Within DFT (r2SCAN), rhombohedral InGa3As2Sb2 [R3m] ((11-20) plane strained biaxially by -1.5%) is found to have an energy relative to the unstrained cell of 4.479 meV/atom and a mean in-plane stress, positive in tension of -1.826 GPa. cubic Zr3MnO [Pm-3m] (-1% [110] uniaxial strain) was studied in hybrid DFT (HSE06), where its density of states within about 0.2 eV of the Fermi level equals 0.513 states/eV per atom, its spin polarisation near the Fermi level equals -31.86 %, its largest spin moment on one atom equals 4.417 μB, its energy relative to the unstrained cell equals 0.989 meV/atom and its uniaxial stress, positive in tension equals -1.829 GPa. Within HSEsol, tetragonal SrCaAl [P4/nmm] (in the unit cell of SrCaZn) is found to have a density of states within about 0.2 eV of the Fermi level of 0.685 states/eV per atom. Within hybrid DFT (HSE06), orthorhombic Cd2ZnSeTe2 [Imm2] is found to have a calculated band gap of 1.47 eV. tetragonal GeSi3O8 [P-4] was studied in HISS, where its calculated smallest direct gap equals 8.225 eV. Within DFT (r2SCAN), AgAlS2 [P42/m] is found to have a lowest optical phonon at the zone centre (negative if imaginary) of 39.17 cm⁻¹. Within DFT (r2SCAN), orthorhombic Ti6Nb2VZn3 [Cmmm] ((001) plane strained biaxially by -1.2%) is found to have a lowest optical phonon at the zone centre (negative if imaginary) of 31.18 cm⁻¹. Within DFT (PBEsol), monoclinic Ag2Ga2STe3 [C2] (external pressure of 3 GPa) (remark: without LO-TO splitting) is found to have a highest zone-center phonon of 338 cm⁻¹. Within PBEsol+DMFT, hexagonal VSe [P6_3/mmc] (remark: not the ground state) is found to have a largest lasting moment of a d shell in the paramagnet of 2.948 μB and a largest instantaneous moment of a d shell of 3.098 μB. monoclinic Cu3Ni2 [C2/m] (in the unit cell of Mo3Ni2) was studied in DFT (r2SCAN), where its density of states within about 0.2 eV of the Fermi level equals 0.996 states/eV per atom. tetragonal MgNbPt2 [P4/mmm] was studied in HSEsol, where its elastic constant C44 equals 128.3 GPa, its Poisson's ratio (Hill average) equals 0.260, its longitudinal speed of sound in a polycrystal equals 4.900 km/s, its transverse speed of sound in a polycrystal equals 2.790 km/s and its elastic Debye temperature equals 371.1 K. ScCu4ZnAl2 [P4/mmm] (on the lattice of TiCu4ZnAl2) was studied in DFT (PBEsol), where its density of states within about 0.2 eV of the Fermi level equals 0.372 states/eV per atom.